Calculated properties

At the PBEsol level, Ga3Sn5 (space group Pmmm) (remark: doubtful: it relaxed to a cell whose proportions differ from the given one's by over 8%) shows an E<sub>form</sub> of 0.02 eV per atom.
At the MACE-MPA-0 (machine-learned potential) level, AgAl<sub>2</sub>Se<sub>4</sub> (space group P-42m, No. 111) shows an E<sub>form</sub> of -0.60 eV per atom.
At the HSE06 level, B<sub>2</sub>Al<sub>2</sub>P<sub>3</sub>Sb (space group Cm, No. 8) shows an E<sub>form</sub> of -0.24 eV per atom.
According to PBEsol, ordered Mg<sub>0.4</sub>Hg<sub>0.4</sub>Zn<sub>0.2</sub>Se (space group Imm2, No. 44) has an E<sub>form</sub> of -0.68 eV per atom.
At the optPBE-vdW level, ZrMoS2Te2 (space group P-6m2) shows an E<sub>form</sub> of -0.70 eV per atom.
At the MACE-MPA-0 (machine-learned potential) level, Ti<sub>4</sub>CoNi<sub>3</sub>Si<sub>4</sub> (space group Pm, No. 6) shows an E<sub>form</sub> of -0.85 eV per atom.
According to OFR2, KAgCl3 (space group R-3c) (remark: doubtful: it includes the strain energy of another functional's geometry) has an E<sub>form</sub> of -1.18 eV per atom.
At the PBEsol level, ZnRhF6 (space group P-3) shows an E<sub>form</sub> of -1.68 eV per atom.
According to PET-OMat-S (machine-learned potential), LuNi<sub>6</sub>Se<sub>8</sub> (space group Fm-3m, No. 225) has an E<sub>form</sub> of -0.34 eV per atom.
According to HSE06, BaMnZnF<sub>6</sub> (space group P312, No. 149) has an E<sub>form</sub> of -3.17 eV per atom.
At the optB88-vdW level, La2GaAl2Sn (space group P-6m2) (remark: doubtful: it includes the strain energy of another functional's geometry) shows an E<sub>form</sub> of -0.60 eV per atom.
At the LDA level, C<sub>6</sub>H<sub>8</sub>B<sub>2</sub>Te<sub>4</sub> (space group P-1, No. 2) (remark: doubtful: it includes the strain energy of another functional's geometry) shows an E<sub>form</sub> of 0.16 eV per atom.
At the r²SCAN level, Rb<sub>2</sub>NaBi (space group P6<sub>3</sub>/mmc, No. 194) shows an E<sub>form</sub> of -0.51 eV per atom.
According to PET-MAD-S 1.6+D3(BJ) (machine-learned potential), TiSn2S4Se2 (space group Cm) has an E<sub>form</sub> of -0.84 eV per atom.
According to LDA, Pt<sub>4</sub>AgPdSi<sub>2</sub> (space group Cm, No. 8) (remark: doubtful: it includes the strain energy of another functional's geometry) has an E<sub>form</sub> of -0.44 eV per atom.
At the PBEsol level, ordered Ta<sub>0.5</sub>Nb<sub>1.5</sub>AsBi (space group Cm, No. 8) shows an E<sub>form</sub> of -0.20 eV per atom.